formula & system & theory & remark & result \\
\hline
adsorbate-free anatase TiO$_2$(101) & ordered monolayer of the alcohol C4H10O (R-OH → RO* + H*, R = butyl, H* on a surface anion), Γ = 2.58 molecules nm⁻², 1/cell & optB88-vdW on rev-vdW-DF2 geometries & not checked against measurements; protons moved, so the layer isn't quite the equation's product & grafting energy per molecule from the vapour onto the ungrafted surface (favourable when negative) -1.45 eV \\
bare Cu(100) substrate & ordered monolayer of the sulfonic acid C18H38O3S (R-SO3H → RSO3* + ½ H2, R = octadecyl), Γ = 4.51 molecules nm⁻², 2/cell & BEEF-vdW on rev-vdW-DF2 geometries & not checked against measurements & grafting energy per molecule from the vapour onto the ungrafted surface (favourable when negative) -2.37 eV; work function Φ of the uncoated substrate 4.73 eV \\